Within binary-encounter-Bethe (BEB) theory on Hartree-Fock orbitals with an ωB97M-V threshold, gaseous Ga(acac)3 (name: tris(acetylacetonato)gallium) (remark: not checked against measurements) is found to have a total electron-impact ionization cross section at 70 eV of 44.1 Å², a total electron-impact ionization cross section at 100 eV of 44.0 Å², a total electron-impact ionization cross section at 200 eV of 36.4 Å², a total electron-impact ionization cross section at 500 eV of 22.1 Å² and a total electron-impact ionization cross section at 1000 eV of 13.6 Å².
the aqueous reaction between Ge(OH)3(OGeF(OH)2) and H3PO4 that yields P(O)(OH)2(OGeF(OH)2) plus Ge(OH)4 (solutes in molecular (undissociated) form, 1 M in pure water, implicit solvation only) was studied in PBE0-D3(BJ)/SMD//B3LYP-D4 (remark: checked against only a few measurements), where its Gibbs energy of reaction at 25 °C equals 2.2 kJ/mol.
Within r2SCAN-D4//ωB97X-D3(BJ), the gas-phase dissociation TiEtCl2 → TiEtCl + Cl (remark: not checked against measurements) is found to have a bond dissociation energy at 0 K of 4.94 eV.
One H2O molecule in hydrogenated a-SiCN containing 39 atom % H (Si36N22C28H54 supercell) (most favorable site in one cell, center to nearest glass atom 2.33 Å before insertion, shortest contact after insertion 1.98 Å for H–N, no thermal motion) was studied in r2SCAN+rVV10 (remark: the glass is a bond-switching model; for the intact gas, which may also react with the glass), where its harmonic wavenumber of the guest with the glass held still (highest mode) equals 3830 cm-1, its harmonic wavenumber of the guest with the glass held still (2nd highest mode) equals 3510 cm-1, its harmonic wavenumber of the guest with the glass held still (3rd highest mode) equals 1600 cm-1, its harmonic wavenumber of the guest with the glass held still (4th highest mode) equals 620 cm-1, its harmonic wavenumber of the guest with the glass held still (5th highest mode) equals 400 cm-1 and its harmonic wavenumber of the guest with the glass held still (6th highest mode) equals 190 cm-1.
Bis(cyclopentadienyl)cobalt adsorbed on a full inhibitor layer of acetic acid (bound by AcOH + OH* → C2H3O2* + H2O; 3.4 per nm²), less one molecule per cell, on OH-terminated amorphous SiO2 (4.1 OH nm⁻²) (slab cell with a surface area of 1.45 nm²) was studied in transition-state theory on r2SCAN+rVV10 (remark: not checked against measurements; one patch of a glass that a learned potential made; the slab has a lower form; with estimated vibrations), where its Arrhenius activation energy of molecular desorption (250 °C) equals 0.50 eV, its log10 of the prefactor of molecular desorption in s⁻¹ (250 °C) equals 16.2, its log10 of the rate constant of molecular desorption in s⁻¹ (150 °C) equals 10.2, its log10 of the rate constant of molecular desorption in s⁻¹ (250 °C) equals 11.4 and its log10 of the rate constant of molecular desorption in s⁻¹ (350 °C) equals 12.1.
Within binary-encounter-Bethe (BEB) theory on Hartree-Fock orbitals with an ωB97M-V threshold, gaseous SnCl4(NH3) (name: amminetetrachlorotin) (remark: not checked against measurements) is found to have a total electron-impact ionization cross section at 12 eV of 0.235 Å², a total electron-impact ionization cross section at 15 eV of 2.23 Å², a total electron-impact ionization cross section at 20 eV of 6.67 Å², a total electron-impact ionization cross section at 30 eV of 12.7 Å², a total electron-impact ionization cross section at 50 eV of 17.5 Å² and a total electron-impact ionization cross section at 70 eV of 18.3 Å².
interstitial H in amorphous In-Ga-Zn oxide (In:Ga:Zn = 3:1:2) (168-atom sample no. 7, Fermi level at the conduction band minimum, against ½H2) was studied in hybrid DFT (HSE06) (remark: a learned potential made the glass; not checked against measurements), where its formation energy at the most stable site (charge +1) equals -1.31 eV and its formation energy at the most stable site (charge -1, counting only the hydride at -1) equals 0.48 eV.
The reaction Hf(NMe2)4 → HfC6H18N3* + C2H6N(H)* (in which the surface's O-H bond parts, with what it took from the surface in brackets; Hf(NMe2)4 = tetrakis(dimethylamido)hafnium) on hydroxylated m-HfO2(-111) (2.3 terminal OH/nm², 2.3 bridging OH/nm²) (1.31 nm² supercell, gas pressure 10 Pa) was studied in transition-state theory on r2SCAN+rVV10 (remark: this method missed its lab check on sticking probabilities; with estimated vibrations), where its log10 of the prefactor of the reaction from the adsorbed state in s⁻¹ (250 °C) equals 12.7 and its log10 of the rate constant of the reaction from the adsorbed state in s⁻¹ (250 °C) equals 1.8.
the gas-phase dissociative electron attachment e⁻ + HfF2Cl → HfFCl + F⁻ was studied in B2GP-PLYP-D3(BJ)//ωB97X-D3(BJ) (remark: not checked against measurements), where its thermochemical threshold energy at 0 K equals 3.44 eV.
Within ωB97M-V//ωB97X-D3(BJ), the gas-phase dissociation Ni(CNMe) → Ni + CNMe (CNMe: methyl isocyanide) (remark: not checked against measurements; unsure, as CCSD(T) disagrees; the double hybrid and the other functionals disagree) is found to have a bond dissociation energy at 0 K of 1.23 eV.
Within r2SCAN with a full core hole, an O atom (of a hydroxyl; neighbours Ga at 2.02 Å (which has 5 O), Zn at 2.07 Å (5 O), In at 2.23 Å (5 O); H at 0.974 Å; 0.97 Å from the defect) at interstitial H (charge +1; as a hydroxyl; nearest metals Zn at 2.6 Å, Ga at 2.7 Å, In at 2.7 Å, Zn at 2.7 Å and Zn at 2.8 Å) in a-InGaZnO4 (cooling rate 270 K/ps) (1 eV broadening, energies calibrated against the measured ZnO peak) (remark: not checked against measurements; a learned potential made the glass) is found to have a peak cross-section of the O K-edge absorption (1st of 3 peaks) of 1.21 Mb, a peak cross-section of the O K-edge absorption (2nd of 3 peaks) of 1.15 Mb and a peak cross-section of the O K-edge absorption (3rd of 3 peaks) of 0.42 Mb.
Within RPBE, gold on a lattice site in iridium (remark: the same calculation in PBEsol missed its lab check) is found to have a relaxation volume of 3.2 Å³, a slope of the formation energy with tensile biaxial strain in the (111) plane of -100 meV/% and a slope of the formation energy with tensile strain under uniaxial stress along [100] of -30 meV/%.
Within B2GP-PLYP-D3(BJ)//ωB97X-D3(BJ), the fragmentation of gaseous Si(NH2)3 into Si(NH2)2 and NH2⁻ upon electron capture (remark: not checked against measurements) is found to have a thermochemical threshold energy at 0 K of 1.76 eV.
Within r2SCAN+rVV10, Y,Ge-codoped m-HfO2 (P21/c), 12.5% Y and 6.25% Ge per cation site, compensating V_O on 3.12% of O sites (fully relaxed Hf26Y4Ge2O62 supercell, one special quasi-random structure) (remark: not checked against measurements) is found to have a shortest edge of the pseudocubic cell of 5.144 Å, a middle edge of the pseudocubic cell of 5.180 Å and a longest edge of the pseudocubic cell of 5.267 Å.
The complex formed by interstitial fluorine and arsenic on a lattice site in elemental silicon (charge 0, atom: Si with 1 F at 1.78 Å, 3 Si at 2.37 Å and 1 As at 2.63 Å, 1.8 Å from the defect) was studied in PBEsol ΔSCF on r2SCAN geometries (remark: such values missed their lab check; one k-point can split like atoms by about 0.3 eV; the frozen core may make Si's shifts 10 to 20% too large), where its core-level Si 2p binding-energy shift (relative to the perfect crystal) equals 0.59 eV.
Within LC-ωPBE-D3(BJ)/SMD//B3LYP-D4, Si–O bond cleavage in Si(OSiH3)(OH)2-OSiH3 (a cluster model of SiO2) by HF2⁻ in aqueous solution (extra explicit waters: 3, etchant: 1 M, mechanism: associative) (remark: this method missed its lab check; the change with temperature is unreliable) is found to have a log10 of the Eyring rate per bond in s⁻¹ (80 °C, 1 mol/L of etchant) of 3.0.